zircon (ZrSiO₄), Ag_Si, in the growth that favours it most, with chemical potentials relative to the elements of 0 eV for Ag and -7.11 eV for Si | r²SCAN with HSE06 band edges (remark: not converged with the cell's size; not checked against measurements) | defect formation energy of the +2 charge state for EF at the valence band edge 3.26 eV | defect formation energy of the +1 charge state for EF at the valence band edge 4.58 eV | defect formation energy of the 0 charge state for EF at the valence band edge 5.74 eV | defect formation energy of the -1 charge state for EF at the valence band edge 7.51 eV | defect formation energy of the -2 charge state for EF at the valence band edge 10.58 eV | defect formation energy of the -3 charge state for EF at the valence band edge 14.71 eV
ZrPbO₃ (Pbam, no. 55), Zn_Pb, on the 4g site with 4 O neighbours at a mean 2.50 Å, in the growth that favours it most, with chemical potentials relative to the elements of -2.18 eV for Zn and -1.39 eV for Pb | r²SCAN with HSE06 band edges (remark: not checked against measurements) | defect formation energy of the 0 charge state for EF at the valence band edge 1.29 eV | defect formation energy of the -1 charge state for EF at the valence band edge 4.71 eV | defect formation energy of the -2 charge state for EF at the valence band edge 7.76 eV | formation energy for EF in the middle of the band gap 1.29 eV